{"compound": "ZnO", "system": "vacancy–Cu complex (V_Zn–Cu_Zn), charge 0, spin 3/2, about C1 symmetry, nucleus: Zn with 4 O at 1.94 to 2.01 Å, 4.57 Å from the atom with the most spin", "method": "DD-PBE0 on HSE06 geometries", "remark": "sensitive to the k-mesh", "CQ(⁶⁷Zn) [MHz]": 17.0, "Voronoi atomic spin population ρ [electrons]": 0.006}
{"compound": "gas-phase dissociative ionization e⁻ + Al(MeCp)Me → AlMe⁺ + MeCp + 2 e⁻", "method": "r2SCAN-D4//ωB97X-D3(BJ)", "remark": "not checked against measurements", "reaction threshold energy from thermochemistry at 0 K [eV]": 9.69}
{"compound": "gaseous SiH2(NH2)", "system": "name: amidodihydridosilicon", "method": "ωB97M-V without VV10//ωB97X-D3(BJ)", "permanent dipole moment (PDM) [D]": 1.51}
{"compound": "electron-induced ion-pair dissociation of gaseous GaCl2(AsH3) into AsH3⁺ and GaCl2⁻", "method": "CCSD(T)//ωB97X-D3(BJ)", "remark": "not checked against measurements", "reaction threshold energy from thermochemistry at 0 K [eV]": 6.92}